Simulation summary

Formula, Space group, Case, Method, Remark, Result
Zn2MoO4(TeO3), No. 4, zinc-on-tellurium antisite defect, r2SCAN with HSE06 band edges, -, unpaired electron number in the q = +3 state 1; unpaired electron number in the q = +2 state 2; unpaired electron number in the q = +1 state 1; unpaired electron number in the q = 0 state 0.00; unpaired electron number in the q = -1 state 1; unpaired electron number in the q = -2 state 0.00
WO(P2O7), No. 12, "chlorine substitutional on oxygen, Wyck. 4i, x/a = 0.01, y/b = 0, z/c = 0.76", r2SCAN+rVV10 with HSE06 band edges, further charges may be stable, donor level (1+/0) above Ev 2.52 eV; donor level (1+/0) below Ec 1.07 eV
ordered Mg0.5Cd0.5GeAs2, No. 82, "lithium substitutional on magnesium, optimal growth conditions for forming the defect", r2SCAN+rVV10 with HSE06 band edges, -, "formation energy (charge 0, Fermi level at VBM) 1.05 eV; formation energy (charge -1, Fermi level at VBM) 1.08 eV"
Ba2Cd(HPO4)2(H2PO4)2(100) surface, No. 14, "top layer HO (out of HO2), then H, half a layer of O, half a layer of O, P, O (out of HO2) and H, from the bulk band edges", HSE06, -, E_vac − E_CBM 2.1 eV
cubic GaAs, -, boron substitutional on gallium paired with a lithium interstitial defect, HSE06, -, spin magnetic moment in the +1 charge state 0 Bohr magnetons
Ba3P2S8, P-3m1, "(10-11) surface, ending in 2 S over Ba, from the bulk band edges", r2SCAN+rVV10, -, E_vac − E_CBM 3.2 eV
magnesium zirconium nitride MgZrN2, No. 141, "nitrogen self-interstitial, optimal growth conditions for forming the defect", r2SCAN with HSE06 band edges, further charges may be stable, E_form (EF at midgap) 4.20 eV
CsFe3(SeO3)2F6(0001) surface, No. 164, "top layer half a layer of Cs, then 3 O, from the bulk band edges", HSE06, -, E_vac − E_CBM 2.9 eV
ordered GaAs0.875P0.125, No. 216, "manganese substitutional on gallium, atomic position 16e: 0.13, 0.13, 0.13", r2SCAN with HSE06 band edges, -, acceptor level (0/1-) above Ev 0.27 eV; acceptor level (0/1-) below Ec 1.22 eV
calcium yttrium iridium oxide Ca2YIrO6, No. 14, "(10-1) slab, top layer O, then O, O and Ca", r2SCAN, -, tensile surface stress τ averaged over in-plane directions 2.6 N/m
CaSiP2(110) surface, No. 122, "top layer P, then CaSi", r2SCAN, -, theoretical forbidden gap width at the crystal surface 1.17 eV
Ti8N5, P-4m2, "(101) surface, ending in half a plane of Ti over Ti2N2", r2SCAN, -, electron work function 3.0 eV
C30H28CuN8O6S2, P-1, "(010) surface, ending in S over H, from the bulk band edges", HSE06, -, ionization potential (IP) 6.6 eV
BiAsSe(210) surface, No. 62, "top layer BiAsSe, then BiAsSe", r2SCAN+rVV10, -, electron work function 3.8 eV
ZrO2, Pca21, Ce on Zr's site, r2SCAN with HSE06 band edges, further charges may be stable, PL band width W(300 K) for hole capture by the -1 state 0.64 eV
barium manganese oxide Ba2MnO3, No. 15, "(010) slab, top layer half a layer of Mn4O2, then 2 O", r2SCAN+U, -, surface energy σ 0.8 J/m2